Calculated properties

With DFT (r2SCAN), we obtain for Al3Pd4Zr (No. 166) a mean net atomic charge of Zr from Bader analysis of 1.73 e, a mean net atomic charge of Pd from Bader analysis of -1.74 e and a mean net atomic charge of Al from Bader analysis of 1.75 e. Calculations on GeIn3Sr4 (No. 25) with DFT (r2SCAN) yield an elastic constant C44 of 16.6 GPa, an elastic constant C55 of 26.4 GPa and an elastic constant C66 of 31.6 GPa. Calculations on Rh9Ta2Ti (No. 123) with DFT (r2SCAN) yield a formation energy per atom of -0.66 eV per atom. With GW (G₀W₀@r²SCAN), we obtain for warwickite-type BGaMgO4 a calculated band gap of 6.54 eV.